Within r2SCAN meta-GGA, a neutral vacancy on the As sublattice (site 5 of 5) in Ga$_{3}$Al$_{3}$As$_{5}$Sb [Pm, monoclinic] (24-atom cell, from the pure elements) is found to have a defect formation energy of 4.1 eV.
A neutral vacancy on the Sn sublattice (next to 3 Se and 3 Sn) in Sn$_{5}$Se$_{4}$ [P2$_{1}$/c, monoclinic] (36-atom cell, Sn-rich) was studied in TM (remark: doubtful: it includes the strain energy of another functional's geometry), where its defect formation energy equals 1.0 eV.
Sn$_{2}$BiSbSe$_{4}$S [Cm, monoclinic] was studied in PET-OMAD-S+D3(BJ) (machine-learned potential), where its volume per atom equals 26 Å³ per atom.
Within HISS, Mg$_{2}$GeO$_{4}$(010) surface [Pbam, orthorhombic] (9.0 Å film) is found to have a computed direct band gap of 6.086 eV. Experimentally, Mg2GeO4 (spinel, Fd-3m) has an optical gap of 5.1 eV (film, spectroscopic ellipsometry).
Within r2SCAN meta-GGA, RuSn(110) surface [Pm$\bar{3}$m, cubic] (18.1 Å film) (remark: doubtful) is found to have a work function of 4.6 eV.
ZnTa$_{2}$SO$_{5}$ [Amm2, orthorhombic] (close pair) was studied in r2SCAN meta-GGA, where its pair binding energy (negative = bound) equals -0.878 eV.
GaAlNAs [Pmn2$_{1}$, orthorhombic] was studied in HSE06 hybrid DFT (remark: doubtful: it includes the strain energy of another functional's geometry), where its formation enthalpy equals -0.6 eV per atom.
Within HSE06 hybrid DFT, a Se-for-As substitution in Ga$_{6}$N$_{2}$P$_{3}$As [P3m1, trigonal] (1 in 4) (remark: doubtful) is found to have a net magnetic moment of the simulation cell (spin only) of 0.000 μB and a maximum spin magnetic moment on a single atom of 0.000 μB.
ordered Sn$_{0.8}$Ge$_{0.2}$SSe [Cm, monoclinic] was studied in rVV10, where its CBM effective mass equals 0.35 m_e.
Ag$_{2}$InGaGeO$_{6}$ [C2, monoclinic] was studied in r2SCAN meta-GGA, where its mean nearest-neighbour (NN) distance of indium for a coordination number of 6 equals 2.164 Å and its mean nearest-neighbour (NN) distance of gallium for a coordination number of 6 equals 2.016 Å.
The (010) surface of CsBC2F8 [P21/m] (3.8 Å film) was studied in AM05, where its electron affinity χ equals 0.3 eV.
Within HSE06 hybrid DFT, RhAgTe$_{4}$(100) surface [P2/m, monoclinic] (5.1 Å film) is found to have a computed E$_{g}$ of 0.0 eV.
Within HSE06 hybrid DFT, a neutral vacancy on the Ba sublattice (site 1 of 2) in BaO$_{2}$ [Cmce, orthorhombic] (24-atom cell) is found to have a computed largest energy gap near the Fermi level of 3.059 eV, a computed occupied-unoccupied gap of 1.036 eV, a net magnetic moment of the simulation cell (spin only) of 2 μB and a maximum spin magnetic moment on a single atom of 0.401 μB.
Within DFT (PBEsol), Ce$_{2}$GdMn$_{6}$Si$_{6}$ [Fmmm, orthorhombic] is found to have a formation enthalpy of -0.6 eV per atom.
A neutral In-on-Mg antisite defect in MgIn$_{2}$GeO$_{6}$ [R3, rhombohedral] (40-atom cell, from the pure elements) was studied in DFT (PBEsol), where its defect formation energy equals 3.9 eV.
Fr$_{2}$Se(110) surface [Fm$\bar{3}$m, cubic] (11.9 Å film) was studied in DFT (PBEsol), where its surface energy σ equals 0.2 J m⁻².
RbY$_{2}$TlS$_{4}$(11$\bar{2}$0) surface [P$\bar{6}$m2, hexagonal] (10.0 Å film) was studied in DFT-LDA, where its electron affinity χ equals 2.4 eV.
Se substituting for P (3-fold site) in VNiP [P-62m] (1 in 9) was studied in DFT-LDA (remark: doubtful: it includes the strain energy of another functional's geometry), where its substitution energy E$_{sub}$ equals 2.0 eV.
ordered MnAs$_{0.5}$Sb$_{0.5}$(11$\bar{2}$0) surface [P$\bar{6}$m2, hexagonal] (3.7 Å film) was studied in PBEsol+DMFT, where its largest paramagnetic-state d-shell local moment at long times equals 3.523 μB and its max. instantaneous d moment equals 3.694 μB.
Within rev-vdW-DF2, a neutral W-on-Mo antisite defect in ordered W$_{0.75}$Mo$_{0.25}$S$_{2}$ [P$\bar{6}$m2, hexagonal] (48-atom cell, from the pure elements) is found to have a defect formation energy of 0.2 eV.
Within r2SCAN meta-GGA, an Al-for-Ge substitution in Na$_{2}$GeHfSe$_{4}$ [P2/m, monoclinic] (1 in 4) is found to have a unit-cell edge length a of 6.885 Å, a unit-cell parameter b of 3.887 Å, a lattice constant c of 7.194 Å, an average nearest-neighbor distance at the 6-coordinate dopant site of 2.608 Å and a change in average atomic volume of -1.803 %.
A neutral interstitial Kr atom in CsScHgF$_{6}$ [P312, trigonal] (27-atom cell) was studied in r2SCAN meta-GGA, where its computed largest energy gap near the Fermi level equals 4.062 eV and its computed occupied-unoccupied gap equals 4.062 eV.
Within DFT (PBEsol), CuSnSb [P3m1, trigonal] is found to have a density of electronic states g(E) within roughly 0.2 eV on either side of the Fermi level of 0.403 states/eV per atom and an avg. Fermi velocity v$_{F}$ of 10.07 10⁵ m/s.
Ba$_{3}$In$_{2}$As$_{4}$ [C2/m, monoclinic] was studied in HSE06 hybrid DFT, where its formation enthalpy equals -1.0 eV per atom.
MgSc$_{4}$C$_{2}$S(11$\bar{2}$0) surface [P$\bar{6}$m2, hexagonal] (8.4 Å film) was studied in DFT-LDA, where its work function equals 3.4 eV.
Cu$_{3}$Zn [I4/mmm, tetragonal] was studied in HSEsol, where its density of electronic states g(E) within roughly 0.4 eV on either side of the Fermi level equals 0.220 states/eV per atom.
A neutral vacancy on the Cr sublattice in CrN$_{2}$ [P$\bar{6}$m2, hexagonal] (36-atom cell, N-rich) was studied in TM (remark: doubtful: it includes the strain energy of another functional's geometry), where its defect formation energy equals 5.1 eV.
Ti$_{3}$CAs [Cmcm, orthorhombic] was studied in DFT (PBEsol), where its formation enthalpy equals -1.0 eV per atom.
Ir$_{2}$Co(001) surface [C2/m, monoclinic] (12.0 Å film) was studied in r2SCAN meta-GGA, where its mean nearest-neighbour distance equals 2.582 Å, its film thickness measured between the outermost atomic centers equals 10.42 Å and its shortest nearest-neighbor distance equals 2.572 Å.
Within r2SCAN meta-GGA, CaRhBi(100) surface [Pnma, orthorhombic] (14.6 Å film) is found to have a work function of 4.1 eV.
Within r2SCAN meta-GGA, Y$_{2}$ZnIn [Fm$\bar{3}$m, cubic] is found to have a density of electronic states g(E) within roughly 0.2 eV on either side of the Fermi level of 0.637 states/eV per atom and an avg. Fermi velocity v$_{F}$ of 3.807 10⁵ m/s.
Within AM05, Pd$_{9}$Sn$_{2}$Pb [P$\bar{3}$m1, trigonal] is found to have a formation enthalpy of -0.4 eV per atom.